DFT results

According to DFT (LDA), the (100) surface of NbPd intermetallic in C2/m, #12 (4.5 Å thick) (remark: doubtful) has a near-Fermi-level density of states (DOS, window half-width ≈ 0.2 eV) of 0.820 states/eV per atom.
At the DFT-PBEsol level, Fe2Co2Pd in I4/mmm shows a near-Fermi-level density of states (DOS, window half-width ≈ 0.2 eV) of 0.814 states/eV per atom, a spin polarization near the Fermi level of -44.71 %, an arithmetic mean of the Voigt and Reuss shear moduli of 86.39 GPa, a polycrystalline Young's modulus (Hill) of 227.8 GPa, a C11 of 287.4 GPa and a C12 of 145.6 GPa.
According to DFT-PBEsol, the (100) surface of Ti₂MoAl₃ intermetallic in Cmmm, #65 (4.1 Å thick) has a near-Fermi-level density of states (DOS, window half-width ≈ 0.2 eV) of 1.065 states/eV per atom.
According to DFT-r2SCAN, the (110) surface of Ti₂Rh intermetallic in I4/mmm, #139 (10.7 Å thick) has a near-Fermi-level density of states (DOS, window half-width ≈ 0.2 eV) of 0.936 states/eV per atom.
At the DFT-PBEsol level, the (001) surface of ScTiP in P4/nmm (14.1 Å film) shows a near-Fermi-level density of states (DOS, window half-width ≈ 0.2 eV) of 0.799 states/eV per atom.
According to DFT (LDA), the (001) surface of Y₂GaTe (yttrium gallium telluride) in Cmcm, #63 (4.1 Å thick) has a near-Fermi-level density of states (DOS, window half-width ≈ 0.2 eV) of 0.731 states/eV per atom.
At the PBEsol+SOC level, the (100) surface of PtNi₃ intermetallic in I4/mmm, #139 (3.6 Å thick) shows a near-Fermi-level density of states (DOS, window half-width ≈ 0.2 eV) of 1.805 states/eV per atom, a maximum site-projected spin moment of 0.782 μ_B and a highest atom-resolved orbital moment mL in absolute value of 0.090 μ_B.
According to DFT-r2SCAN, a film, in (10-10) orientation, of Hf₂AlB₆ (hafnium aluminum boride) (thickness ≈ 9 Å, indexed as {11-20} in the underlying hexagonal cell, Zr substituted for the outermost Hf) (remark: doubtful) has a near-Fermi-level density of states (DOS, window half-width ≈ 0.2 eV) of 0.308 states/eV per atom.
According to DFT-r2SCAN, the (010) surface of Mn₂Fe₅ intermetallic in P-1, #2 (10.6 Å thick) has a near-Fermi-level density of states (DOS, window half-width ≈ 0.2 eV) of 0.696 states/eV per atom, a spin polarization near the Fermi level of -56.37 % and a maximum site-projected spin moment of 3.938 μ_B.
At the DFT-r2SCAN level, Ti₅WMn₄ intermetallic in P4/mmm, #123 shows a near-Fermi-level density of states (DOS, window half-width ≈ 0.2 eV) of 1.099 states/eV per atom, an arithmetic mean of the Voigt and Reuss shear moduli of 46.22 GPa, a polycrystalline Young's modulus (Hill) of 128.5 GPa, a C11 of 318.4 GPa, a C12 of 138.0 GPa and a C13 of 142.6 GPa.
At the DFT-PBEsol level, the (10-10) surface of Zr3Ni4Si2 in P-62m (16.3 Å film) shows a near-Fermi-level density of states (DOS, window half-width ≈ 0.2 eV) of 0.955 states/eV per atom.
At the vdW-DF-C09 level, a (101) film of MgSc4Ag (about 13 Å thick, with Zr for the outermost Sc) shows a near-Fermi-level density of states (DOS, window half-width ≈ 0.2 eV) of 1.449 states/eV per atom.
At the DFT (LDA) level, the (110) surface of V₄CrCo intermetallic in P4/mmm, #123 (8.2 Å thick) shows a near-Fermi-level density of states (DOS, window half-width ≈ 0.2 eV) of 1.294 states/eV per atom.
According to optB88-vdW, the (110) surface of HfZr₂TiN₄ (hafnium zirconium titanium nitride) in P4mm, #99 (11.2 Å thick) has a near-Fermi-level density of states (DOS, window half-width ≈ 0.2 eV) of 0.396 states/eV per atom.
At the DFT-PBEsol level, Cu₂Sb₃ (copper antimonide) in R-3c, #167 shows a near-Fermi-level density of states (DOS, window half-width ≈ 0.2 eV) of 0.365 states/eV per atom.
According to MS-B86bl, a (100)-oriented Pd₂LaSbP surface in P4/nmm, #129 (4.5 Å thick) has a near-Fermi-level density of states (DOS, window half-width ≈ 0.2 eV) of 0.525 states/eV per atom.
According to HSEsol, the (100) surface of NiBiTe (nickel bismuth telluride) in Pmn2₁, #31 (11.9 Å thick) has a near-Fermi-level density of states (DOS, window half-width ≈ 0.2 eV) of 0.449 states/eV per atom.
At the HSE12s level, the (100) surface of Mg₃Rh₂Zn₄ intermetallic in C2/m, #12 (16.6 Å thick) shows a near-Fermi-level density of states (DOS, window half-width ≈ 0.2 eV) of 0.272 states/eV per atom.
According to HISS, the (100) surface of PdGaAl in I4mm (5.0 Å film) has a near-Fermi-level density of states (DOS, window half-width ≈ 0.2 eV) of 0.290 states/eV per atom.
At the DFT-PBEsol level, the (010) surface of PtPdSi2 in Pmc21 (18.0 Å film) shows a near-Fermi-level density of states (DOS, window half-width ≈ 0.2 eV) of 0.427 states/eV per atom.
At the DFT-r2SCAN level, AuAg₂Sn intermetallic in I-4m2, #119 shows a near-Fermi-level density of states (DOS, window half-width ≈ 0.2 eV) of 0.209 states/eV per atom and an average band velocity magnitude at EF of 10.70 10⁵ m/s.
At the DFT-r2SCAN level, the (010) surface of Pd₅Se (palladium selenide) in C2/m, #12 (6.5 Å thick) shows a near-Fermi-level density of states (DOS, window half-width ≈ 0.2 eV) of 0.810 states/eV per atom.
At the WC level, Ta₅Mo₄Pt intermetallic in P4/mmm, #123 shows a near-Fermi-level density of states (DOS, window half-width ≈ 0.2 eV) of 0.736 states/eV per atom.
According to DFT-HSE06, the (100) surface of Ag4Cu3 in C2/m (9.4 Å film) has a near-Fermi-level density of states (DOS, window half-width ≈ 0.2 eV) of 0.235 states/eV per atom.